Computed values

2H-YCuO2 (P63/mmc), +0.8% biaxial strain in the (10-10) plane by vdW-DF3-opt1 => calculated smallest direct gap 2.708 eV
Cs2PbZn2S4 (cesium lead zinc sulfide) (C2/m) by MACE-MPA-0+D3(BJ) (machine-learned potential) (remark: without LO-TO splitting) => highest zone-center phonon frequency 300 cm-1
ordered Mg0.6Zn0.4Se (I-4m2), +1% strain applied along the [110] axis by r2SCAN meta-GGA => mean transverse strain -0.388 %
Zr6Si2Al (P-62m) by PET-OMAD-S (machine-learned potential) => volume 19.7 Å³/atom
MgSnO3 (magnesium metastannate) (P2_1/m), -2.4% strain applied along the [010] axis by HSE06 hybrid DFT => calculated band gap 4.29 eV; vs expt.: MgSnO3 (phase not stated): optical gap = 3.38 eV (film, direct allowed, spray-deposited from 1:1 Mg:Sn solution, annealed at 500 C, Tauc plot)
ordered Mg0.25Zn0.75S0.5Te0.5 (C2), -0.8% strain applied along the [100] axis by evGW0@r²SCAN => calculated smallest direct gap 3.059 eV
KGaGeS4 (I-4), at the lattice parameters of KGaSnS4 by MACE-MPA-0 (machine-learned potential) => lowest optical phonon at the zone centre (negative if imaginary) 70.70 cm⁻¹
TiSnS2Se2 (Imm2) by r2SCAN meta-GGA => density 4.522 g/cm³, mean distance to the nearest neighbour 2.515 Å, lattice constant a 7.162 Å, lattice constant b 7.535 Å, lattice constant c 10.58 Å, mean distance from the Ti site to its 6 nearest neighbours 2.524 Å
Ir6Ge2Si (P-6) by HSE06 hybrid DFT => volume 14.4 Å³/atom
rock-salt scandium monosulfide, +1.2% strain applied along the [110] axis by HSE06 hybrid DFT => lowest optical phonon at the zone centre (negative if imaginary) 322.6 cm⁻¹
Si6CSn2Ge3 (C2), (001) plane strained biaxially by -0.8% by DFT (PBEsol) => energy relative to the unstrained cell 1.326 meV/atom, mean in-plane stress, positive in tension -1.319 GPa
BeHgMg2Se4 (beryllium mercury magnesium selenide) (R3m) by GW (G0W0@r²SCAN) => calculated band gap 1.86 eV
ordered Zr0.5Ti2.5O (Imm2) by SevenNet-l3i5 (machine-learned potential) (remark: doubtful: the cells may differ in a second way, such as a distortion that only some of them made, so their differences needn't come from the stated change) => bulk modulus 112 GPa
intermetallic W2Mo2Al3Pt (Cmm2) by r2SCAN meta-GGA => density of states within about 0.2 eV of the Fermi level 0.564 states/eV per atom
CsTlHfF6 (cesium thallium hafnium fluoride) (P312) by r2SCAN meta-GGA => formation energy -3.40 eV/atom
Mn3HgSe2Te2 (P3m1) by HSE12 (remark: not the ground state) => largest spin moment on one atom 4.684 μB